Computed values

C49 TiSi2, (001) face, 8.9 Å film by r²SCAN => density of states N(E) averaged over approximately EF ± 0.2 eV 0.330 states/eV per atom
ordered InSb0.5As0.5 (P-4m2, No. 115), neutral interstitial copper atom, 32-atom cell, from the pure elements by PBEsol (remark: doubtful) => E_form 1.1 eV
ordered ZnSn0.5Si0.5N2 (I-4, No. 82) by PBE => volume per atom 12 Å³ per atom
MoP2 (C2/m, No. 12), (100) face, 7.4 Å film by PBE => E_vac − EF 4.6 eV
ordered SnPbS0.5SeTe0.5 (Pmmm, No. 47) by PBEsol (remark: doubtful: the cell and its end members may not have kept one structure) => mixing enthalpy with respect to Pmmm Pb4SSe2Te and Pmmm Sn4SSe2Te 7.425 meV/atom
ordered W0.75Mo0.25Se0.75Te1.25 (Pm, No. 6), arsenic on the selenium site (site 1 of 3), 1 in 6 by MACE-MPA-0 (machine-learned potential) (remark: doubtful: it includes the strain energy of another functional's geometry) => ΔE_sub 1.4 eV
NiRuGe2 (P21, No. 4) by SevenNet-l3i5 (machine-learned potential) => VRH shear modulus G 37.92 GPa, modulus of elasticity (Hill average) 104.3 GPa
Ge2N2O (Cmc21, No. 36), (010) face, 5.8 Å film by PBEsol => theoretical Eg^dir 1.623 eV
Sr2PdO3 (Immm), (100) surface, 7.2 Å film by PET-MAD-S 1.6 (machine-learned potential) => specific surface energy 1.4 J m⁻²
ordered W0.5Mo0.5SeTe (P3m1, No. 156), chromium on the tungsten site, 1 in 4 by rev-vdW-DF2 (remark: doubtful) => ΔE_sub 0.2 eV
In2AlAs3 (P3m1) by HSEsol => theoretical band gap 0.7 eV
RhPtAl2 (P4/mmm), (110) surface, 4.4 Å film by LDA => specific surface energy 1.9 J m⁻²
WMoS2Se2 (P-6m2), neutral Mo vacancy, under -1.5% of biaxial strain in the (0001) plane (on the ordered crystal's own axes), 24-atom cell by HSE06 => theoretical gap between the highest occupied and lowest unoccupied levels 0.173 eV
ordered W0.5Mo0.5N (Pmm2, No. 25), (110) face, 9.1 Å film by LDA => theoretical band gap 0.0 eV
IrLaGe3 (I4mm, No. 107), (100) face, 6.7 Å film by rev-vdW-DF2 (remark: doubtful: it includes the strain energy of another functional's geometry) => specific surface energy 1.1 J m⁻²
GaAlIn4As6 (Cm, No. 8) by r²SCAN => a-axis length 7.303 Å, length of lattice vector b 12.63 Å, lattice parameter c 7.303 Å, calculated density 5.263 g/cm³, average distance from each atom to its closest neighbor 2.518 Å, lattice parameter β (conventional cell) 109.7 °